Compound, Case, Functional, Remark, "Log10 of the rate constant of crossing the barrier in s⁻¹ (from the adsorbed state, 25 °C)", "Log10 of the rate constant of crossing the barrier in s⁻¹ (from the adsorbed state, 250 °C)", "Log10 of the rate constant of crossing the barrier in s⁻¹ (from the adsorbed state, 600 °C)"
(101)-oriented α-cristobalite SiO₂ with 4.9 single surface silanol groups per square nanometer, "etch step (*O)3Si(CF3) + HCl(g) → (*O)3SiCl + CHF3(g) (HCl replacing CF3), 1.63 nm² cell", transition-state theory on r2SCAN+rVV10, this method missed its lab check on barriers, -31.4, -12.6, -2.6